Simulation summary

HSEsol gives In5GaAs6 [Cm] a calculated minimum direct energy gap of 0.166 eV.
PW91 gives a 2D sheet of FeI2 (-1.2% biaxial strain in its plane) a magnetic moment per atom of 1.3 Bohr magnetons per atom.